When Sb-substituted SiGe (F-43m, 1.56% Sb occupancy on the Ge site, 3.7×10²⁰ cm⁻³) (ordered alloy phase, periodic dopants in the neutral charge state, undoped r2SCAN lattice vectors, spin-orbit effects omitted) is calculated with HSE06 on r2SCAN geometries (remark: not checked against measurements), the rms electron–impurity matrix element times supercell volume at momentum transfer 0.57 Å⁻¹, 0.04 eV from the band edge is 7 eV Å³.
We ran DFT (r2SCAN) on an In atom (bonded to 5 O; to 6 O without the defect; 2.37 Å from the defect) at an O vacancy holding one H (charge +1; as H on metal; the missing O was bonded to 2 In, 1 Ga and 1 Zn; nearest metals Ga at 2.0 Å, In at 2.3 Å, Zn at 2.3 Å, In at 2.4 Å and Zn at 3.3 Å) in amorphous-phase InGaZnO₄ (remark: not checked against measurements; a learned potential made the glass; without the cell's charged background, about 0.2 eV higher per unit of positive charge; with the core hole its sign may differ) and found that its initial-state In 1s core-level binding energy shift relative to the In average in the defect-free film is 0.83 eV and its In 1s binding energy shift in the initial-state approximation, relative to the same atom without the defect is 0.45 eV.
We ran HSE06 on r2SCAN+rVV10 geometries on a free-standing (001) film of 7 cation layers cut from monoclinic (P21/c) Hf0.5Zr0.5O2 (Hf and Zr in alternate planes, bare) (remark: not checked against measurements; the k-mesh can miss a band edge) and found that its electron affinity from the bulk band edge for the surface with the higher vacuum level is 3.03 eV and its E_vac − E_CBM(bulk) at the face with the lower vacuum level is 2.92 eV.
We ran transition-state theory on ωB97M-V//r2SCAN+rVV10 on the reaction [C5H7O2]* + Hf(NEtMe)4 → NEtMe* + [C5H7O2]Hf(NEtMe)3 (Hf(NEtMe)4 = tetrakis(ethylmethylamido)hafnium) at a full inhibitor layer of acetylacetone (enol) (bound by Hacac + NH2* → C5H7O2* + NH3; 3.4 per nm²) on amorphous Si₃N₄ with 4.3 NH₂ and 4.3 NH per 100 Å² of surface (1.16 nm² surface unit cell, gas-phase pressure of 10 Pa) (remark: not checked against measurements; from a constrained structure, not a true saddle; its edge-sharing tetrahedra may be unusually reactive; one patch of a glass that a learned potential made; other bonds change too; the slab has a lower form; with estimated vibrations) and found that its Arrhenius activation energy of the surface reaction starting from the adsorbed state at 250 °C is 6.11 eV, its common logarithm of the forward reaction rate coefficient (per second, from the adsorbed state) at 250 °C is -45.7 and its log10 of the reactive uptake coefficient at 250 °C is -58.7.
We ran transition-state theory on r2SCAN+rVV10 on the reaction N-H* + Hf(NMe2)4 → N-Hf(NMe2)3* + HNMe2 (first ligand exchange) on aminated monoclinic HfO2(001), with 3.8 bridging NH2 and 3.8 bridging OH per nm² (cell cross-section 1.06 nm² parallel to the surface) (remark: this method missed its lab check on barriers) and found that its log10(k/s⁻¹) from the adsorbed state at 100 °C is 5.8, its log10(k/s⁻¹) from the adsorbed state at 200 °C is 7.3, its log10(k/s⁻¹) from the adsorbed state at 300 °C is 8.2 and its log10(k/s⁻¹) from the adsorbed state at 400 °C is 8.9.
When the band of the rock of CH3 bonded to Si (the highest in wavenumber of 3 such; 3 modes per cell) at the reacting site after the step Si-H* + SiMe3(NMe2) → Si-SiMe3* + HNMe2 on Si(100)-(2×1), with one H on each dimer atom (1.2 nm² cell) is calculated with r2SCAN+rVV10 (remark: not checked against measurements; this method's intensities are noisy on Si and Ge, and weak ones by twofold or more; the product may have lower forms), the IR intensity per cell with the field normal to the surface is 73 km/mol.
When the gas-phase reaction As(OMe)3 + NH3 → As(NH2)(OMe)2 + MeOH is calculated with CCSD(T)//PBE0-D3(BJ) (remark: not checked against measurements), the reaction enthalpy at 298 K is 25.8 kJ/mol.
When gaseous GeH2(OMe) (name: dihydrido(methoxo)germanium) is calculated with ωB97M-V//ωB97X-D3(BJ), the ΔE for cation relaxation from the neutral equilibrium structure is -1.07 eV and the energy change of the anion on relaxation from the neutral geometry is -0.76 eV.
When the second transition state in the aqueous cleavage of the Si-O bond of Si(CH2SiH3)(OH)2-OSiH3 (a cluster model of a low-k film or a silane's monolayer) by water (3 further explicit waters, in pure water, associative path; at this point: Si-O breaks and H transfer) is calculated with ωB97M-V/SMD//B3LYP-D4, the Si-O Wiberg bond order (bond to the leaving group) is 0.41, the q_IAO(central Si) is 1.77 e and the charge of the departing O atom in the intrinsic atomic orbital basis is -0.95 e.
We ran transition-state theory on rev-vdW-DF2//r2SCAN+rVV10 on butylphosphonic acid adsorbed on clean (100)-oriented TiN surface (1.16 nm² surface unit cell, gas-phase pressure of 10 Pa) (remark: not checked against measurements; the adsorbed molecule has all but reacted) and found that its log10(equilibrium coverage) of the molecularly adsorbed species at 250 °C, as a fraction of sites and with reactions neglected is -3.6.
We ran r2SCAN+rVV10 on HfCl4 adsorbed on a full inhibitor layer of 1,3-dimethylimidazol-2-ylidene (bound by IMe → C5H7N2* + ½ H2; 3.4 per nm²) on clean W(110) surface (cell footprint 1.48 nm²) (remark: not checked against measurements) and found that its ΔE_ads for the molecularly adsorbed state (negative = stable) is -0.83 eV.
When W incorporated at one Si lattice site lying 2.1 Å under the mixed Ru/Si termination of CsCl-type RuSi(110) is calculated with BEEF-vdW on rescaled rev-vdW-DF2 geometries (remark: the same calculation in rev-vdW-DF2 missed its lab check on pure metals), the W_Si defect formation energy with chemical potentials from solid W and solid Si is 1.59 eV and the segregation energy ΔE_seg referenced to a like site 4.2 Å beneath the surface (negative values favour this site) is -0.55 eV.
We ran transition-state theory with Eckart tunneling on PBE0-D3(BJ)//ωB97X-D3(BJ) (ωB97X-V for some structures) on the gas-phase reaction Ru(C6H6) + Si(NH2)4 → RuH(NHSi(NH2)3)(C6H6) (second reactant: a molecular model of an amino group; surface modeled: silicon nitride) (remark: not checked against measurements; in ωB97M-V at 300 °C it's limited by collisions, so only an upper bound; another of the model's groups binds in the highest saddle, which may lie too low; needs a change of spin, so may be far slower; overstated, as the saddle lies below the reactants) and found that its log₁₀ k∞ at 100 °C (singlet PES, k∞ in cm³ molec⁻¹ s⁻¹) is -9.5, its log₁₀ k∞ at 200 °C (singlet PES, k∞ in cm³ molec⁻¹ s⁻¹) is -9.5, its log₁₀ k∞ at 300 °C (singlet PES, k∞ in cm³ molec⁻¹ s⁻¹) is -9.5 and its log₁₀ k∞ at 400 °C (singlet PES, k∞ in cm³ molec⁻¹ s⁻¹) is -9.5.
When the gas-phase reaction Al(C2H5)2(MeCp) → Al(MeCp) + CH3CH2CH2CH3 is calculated with RPBE//PBE0-D3(BJ) (remark: not checked against measurements), the reaction enthalpy at 298 K is -18.7 kJ/mol.
We ran rev-vdW-DF2 on r2SCAN+rVV10 geometries on the reaction Si-Si + HF → Si-F + H-Si of one molecule with one Si-Si bond in glassy SiO_x at x = 1.75 (Si₄₀O₇₀ structural model) (bond with min. ETS among those tested) (remark: barely checked against measurements; the glass is a bond-switching model; probably about 0.2 eV too low, to judge by coupled cluster on molecules; a higher saddle may lie on the way) and found that its barrier height from the molecule's lowest-energy configuration adjacent to the bond is 1.50 eV.
We ran HSE06 on r2SCAN+rVV10 geometries on MoS₂ (5 ML, AbA BcB AbA BaB AcA stacking) (stacking notation starts at the bottom, capitals mark anions) (remark: not checked against measurements) and found that its Ev(Γ) vs. top-surface vacuum level is -5.791 eV, its layer-projected weight of the valence band maximum (VBM) on layer 1 from the bottom is 8 %, its layer-projected weight of the valence band maximum (VBM) on layer 2 from the bottom is 34 %, its layer-projected weight of the valence band maximum (VBM) on layer 3 from the bottom is 34 %, its layer-projected weight of the valence band maximum (VBM) on layer 4 from the bottom is 19 % and its layer-projected weight of the valence band maximum (VBM) on layer 5 from the bottom is 4 %.
We ran PBE0-D3(BJ)//ωB97X-D3(BJ) on the gas-phase dissociative ionization e⁻ + ZrMeF → ZrF + CH3⁺ + 2 e⁻ (remark: not checked against measurements; a ground state's spin is unsure) and found that its minimum energy thermochemically required for the reaction at 0 K is 13.16 eV.
When cobalt diffusing by the vacancy mechanism in zirconium (P6₃/mmc) (occupying the Zr lattice site, associated with a missing Zr atom) is calculated with PBEsol on r2SCAN geometries (remark: not checked against measurements; a lower path may be missing), the migration energy for three-dimensional diffusion is 0.78 eV and the E_saddle,max (solute hops) − E_min (solute–vacancy pair) is 0.78 eV.
We ran DFT (LDA) on (La, H) co-doped rutile TiO₂ (1 Ti-site La and 1 interstitial H in 16 f.u.) (lowest-energy arrangement identified, zero stress, space group P1, ideal rutile cell setting with a ≤ b) (remark: the same calculation in PBEsol on the r2SCAN+rVV10 structure missed its lab check; the rutile cell is partly reconstructed; the rutile cell can't hold a distortion that may lower it) and found that its high-frequency dielectric constant along a is 6.96, its electronic dielectric constant ε∞ along b is 6.97 and its optical dielectric constant along the c axis is 8.08.
We ran DFT (PBEsol) on charge-compensated La/Si co-doped polar orthorhombic Hf₀.₅Zr₀.₅O₂ (Pca2_1) with La on 6.25% and Si on 3.12% of cation sites and vacancies on 1.56% of O sites (cell and ions relaxed to zero stress, single Zr₁₅Hf₁₄La₂SiO₆₃ SQS cell, single-domain state, 1 along the long axis, 3 along P measured from the fluorite phase) (remark: not checked against measurements) and found that its C44 is 73 GPa, its C55 is 64 GPa and its C66 is 99 GPa.
We ran ωB97M-V//ωB97X-D3(BJ) on the gas-phase dissociative electron attachment e⁻ + TiCp2Cl2 → TiCpCl2⁻ + Cp (remark: not checked against measurements) and found that its minimum energy thermochemically required for the reaction at 0 K is 0.59 eV.
When Mg-substituted θ-CuAl₂(001) (Al-terminated, one Al → Mg, site depth 2.3 Å) is calculated with rev-vdW-DF2 (remark: this method missed its lab check on pure metals), the Mg_Al defect formation energy with chemical potentials from solid Mg and solid Al is 0.17 eV and the segregation energy ΔE_seg referenced to a like site 4.7 Å beneath the surface (negative values favour this site) is 0.14 eV.
When a 3-layer stack of WSi2N4 in AbBcBbA CaAbAaC AcCbCcA stacking (stacking notation starts at the bottom, capitals mark anions) is calculated with HSE06 on r2SCAN+rVV10 geometries (remark: not checked against measurements), the site-averaged electrostatic potential difference φ_2 − φ_1 (layers indexed bottom to top) is -120.0 mV and the site-averaged electrostatic potential difference φ_3 − φ_2 (layers indexed bottom to top) is -5.2 mV.
We ran hybrid DFT (HSE06) on interstitial Au in wurtzite GaN (P63mc) (in its lowest form at each charge) (remark: a charge isn't stable at this strain; not checked against measurements) and found that its formation enthalpy change of the defect in charge state +2 with -2% equibiaxial strain in the (001) plane, Fermi energy at the valence-band edge is 1013 meV and its strain-induced shift in formation energy for the lowest-energy defect orientation, uniaxial stress along [100], -1% strain, q = +2, EF = E_VBM is 199 meV.
When an extra F atom at the dangling bond of a C atom bound to three Si atoms in the vicinity of the Al₂O₃/4H-SiC(0001) interface (1.0 Å inside 4H-SiC from interface 2, Al₂O₃/4H-SiC on the (0001̄) C face) is calculated with DFT (r2SCAN) (remark: one site in one model; the site was built around H, so may be tight; a lower structure may be missing; not checked against measurements), the passivation energy (negative if exothermic) relative to molecular F₂, for EF at the 4H-SiC mid-gap is -4.61 eV and the passivation reaction energy (negative if exothermic) from HF, releasing 1/2 H2 (Fermi level at mid-gap of 4H-SiC) is -1.79 eV.
We ran HSE06 on r2SCAN geometries on an O atom (bonded to 1 In and 3 Zn; 3.58 Å from the defect) at interstitial H (charge -1; as a hydroxyl; nearest metals Zn at 2.3 Å, Zn at 2.3 Å, Zn at 2.5 Å, In at 2.6 Å and Ga at 2.7 Å) in amorphous In-Ga-Zn-O (In:Ga:Zn = 5:1:6) (remark: such values missed their lab check; a learned potential made the glass; it may ionize in a larger cell; metals trap two of the electrons, and in HSE06 such forms are almost never as stable as charge +1; includes a lasting rearrangement of the glass) and found that its C_Q (e²qQ/h) of ¹⁷O is -2.61 MHz.
We ran DFT (r2SCAN) on hcp Ru (112̄2)[11̄00] symmetric tilt grain boundary containing W (optimal segregation site, A = 0.95 nm² per solute atom) and found that its distance between the tungsten solute and its closest ruthenium neighbor is 2.66 angstrom, its Bader charge of solute W is 0.89 e and its Voronoi volume VV of solute W is 14.4 Å3.
We ran HSE06 on r2SCAN geometries on an In atom (bonded to 5 O; 2.63 Å from the defect) at an O vacancy (charge +2; the missing O was bonded to 2 In and 1 Zn; nearest metals In at 2.6 Å, In at 2.6 Å, Zn at 2.9 Å, Ga at 3.1 Å and In at 3.5 Å) in amorphous In-Ga-Zn-O (In:Ga:Zn = 3:1:1) (remark: such values missed their lab check, which had only other elements; a learned potential made the glass; includes a lasting rearrangement of the glass) and found that its ¹¹⁵In quadrupole coupling C_Q (eQV_zz/h) is 434 MHz.
We ran PBE0-D3(BJ)/SMD//B3LYP-D4 with no outer waters on the aqueous conversion of [Ga(OH)2(H2O)4]⁺ (octahedral, singlet) to [Ga(OH)2(H2O)2]⁺ (tetrahedral, singlet) (balanced with H2O(l)) (remark: not checked against measurements) and found that its standard Gibbs free energy change at 25 °C is 4.1 kJ/mol.
When the gas-phase dissociative ionization e⁻ + EtSH → CH2SH⁺ + CH3 + 2 e⁻ (parent molecule: ethanethiol) is calculated with CCSD(T)//ωB97X-D3(BJ) (remark: not checked against measurements), the minimum energy thermochemically required for the reaction at 0 K is 11.04 eV.
When an In atom (bonded to 4 O; 3.83 Å from the defect) at interstitial H (charge -1; as H on metal; nearest metals In at 1.8 Å, In at 2.0 Å, In at 2.5 Å, In at 3.3 Å and In at 3.7 Å) in amorphous In2O3 is calculated with HSE06 on r2SCAN geometries (remark: such values missed their lab check, which had only other elements; a learned potential made the glass; usually not the lowest form at this charge), the ¹¹⁵In quadrupole coupling C_Q (eQV_zz/h) is -293 MHz.
When the band of the Ti-Cl stretch of Cl bonded to Mo and Ti (one mode per cell) at the reacting site after the step TiCl4 → TiCl3* + Cl* on clean Mo(110) surface (cell covering 1.1 square nanometres) is calculated with r2SCAN+rVV10 (remark: such values missed their lab check in r2SCAN+rVV10; the product may have lower forms), the ω_harm is 361 1/cm.